First-principles data

According to HSE, Cd<sub>4</sub>ZnSe<sub>5</sub> [I-4] has a theoretical bandgap of 1.62 eV.

According to r²SCAN, ZnVO<sub>3</sub> [Cmcm] has a theoretical bandgap of 1.67 eV.